Crystal, Case, Functional, Remark, Polar displacement of the metals along the metal-oxygen chain axis [Å]
monolayer NbOCl2 (NbOI2 type), "-2% uniaxial strain along the metal-oxygen chain axis, other axis clamped, relaxed from a polar start", PBEsol, the same calculation in r2SCAN+rVV10 missed its lab check; it has no polar well, 0.000
an NbOI2-type monolayer of TiOBr2, relaxed from a polar start, r2SCAN+rVV10, this method missed its lab check, 0.184
an NbOI2-type monolayer of TiOF2, relaxed from a polar start, r2SCAN, the same calculation in r2SCAN+rVV10 missed its lab check; the polar form is unstable; another form is lower than the polar one, 0.191